Computed values

Formula, Symmetry, System, Method, Result
Heusler ScPd2Sn, Fm-3m, -, HSE06, density of states within about 0.2 eV of the Fermi energy 0.356 states/eV per atom; ⟨vF⟩ 6.758 10⁵ m/s
CoMnNiTl, F-43m, on the lattice of MnCoNiSn, LDA, density of states within about 0.2 eV of the Fermi energy 0.705 states/eV per atom; ⟨vF⟩ 3.509 10⁵ m/s; degree of spin polarisation around EF -29.40 %; maximum local spin moment 3.126 μ_B
As2B3InSb2, P-4m2, -, AM05, density of states within about 0.2 eV of the Fermi energy 0.041 states/eV per atom
AlPdTi, P-62m, -, r2SCAN, density of states within about 0.2 eV of the Fermi energy 0.662 states/eV per atom